Within LDA, Se_O (site 2 of 4) in carlfriesite (CaTe3O8) (1 in every 16 substituted) is found to have a theoretical largest spacing between adjacent energy levels near the Fermi level of 1.630 eV and a theoretical HOMO-LUMO energy gap ΔEHL of 1.630 eV.
Within r2SCAN, the (010) surface of Ti2PtAl3 in Cmmm (12.0 Å film) is found to have an average nearest-neighbor distance ⟨dNN⟩ of 2.722 Å, a film thickness measured between the outermost atomic centers of 9.950 Å and a minimum interatomic distance of 2.680 Å.
Ag2ZnSiS2Te2 in Fmm2, #42 was studied in SevenNet-0 (machine-learned potential), where its V/N equals 25.7 Å^3/atom.
ZnSnSiO5 in C2/c, #15 was studied in r2SCAN, where its average distance from Si to its 4 nearest neighbors equals 1.638 Å.
NaLiCa2In2F12 in P3, #143 was studied in SevenNet-l3i5 (machine-learned potential), where its heat of formation equals -3.06 eV atom⁻¹.
Within r²SCAN+SOC, Ta3Nb4C7 in R-3m, #166 is found to have a density of states N(E) averaged over approximately EF ± 0.4 eV of 0.327 states/eV per atom.
Within r²SCAN+D3(BJ), the (100) surface of Mg5Sb in Cmmm (4.4 Å film) is found to have a WF of 3.88 eV.
Li_Co in L21 MnCo2Sn (x_Li = 25%) was studied in MS-B86bl, where its density of states N(E) averaged over approximately EF ± 0.4 eV equals 0.455 states/eV per atom, its spin polarisation of the electronic states near the Fermi level equals 5.49 %, its cell spin magnetic moment equals 9.432 Bohr magnetons and its maximum spin magnetic moment on a single atom equals 3.457 Bohr magnetons.